DFT results

Sn2SSe3 (P-3m1), +1% biaxial strain in the (0001) plane
functional: r2SCAN+D3(BJ)
atomic volume: 25.7 Å3/atom

BiGaO3 (C2/m, No. 12), -0.8% [001] uniaxial strain
functional: PET-OMat-S (machine-learned potential)
atomic volume: 13.8 Å3/atom